First-principles data

Within r2SCAN+rVV10, Cu_4 on θ-TaN(0001) terminated by 1 ML NH at the next N sites (lowest form found, unreacted with the surface) (remark: this method missed its lab check; rests on an intact structure that is metastable against reacting with the surface; the program warned about an electronic state; the slab's magnetism may be an artefact; an idealized termination) is found to have an energy required to break up into separate 2- and 2-atom clusters on the surface of 1.50 eV.